crystal, symmetry, case, functional, result
As2 Fe1 O8 Sc1, I-4m2, -, r2SCAN+U, square root of the c-axis mean-square displacement (MSD) of Fe at 298 K 0.086 Å; r.m.s. amplitude of thermal vibration of Fe transverse to the c-axis at T = 298 K 0.076 Å; square root of the c-axis mean-square displacement (MSD) of Sc at 298 K 0.065 Å; r.m.s. amplitude of thermal vibration of Sc transverse to the c-axis at T = 298 K 0.065 Å; square root of the c-axis mean-square displacement (MSD) of As at 298 K 0.053 Å; r.m.s. amplitude of thermal vibration of As transverse to the c-axis at T = 298 K 0.065 Å
1T''-vanadium ditelluride, -, -, r2SCAN+rVV10, magnetic moment per atom 0.5 μ_B/atom
Ir1 S1 Si1, P21/c, free carriers (electrons), HSE06 + spin-orbit coupling, largest ratio of power factor to scattering time at 300 K 19 ×10¹⁰ W/(m K² s); largest ratio of power factor to scattering time at 600 K 38 ×10¹⁰ W/(m K² s); largest ratio of power factor to scattering time at 900 K 50 ×10¹⁰ W/(m K² s)
Ca1 Cl1 Fe1 O2, C2/m, -, r2SCAN+U, formation enthalpy -2.4 eV per atom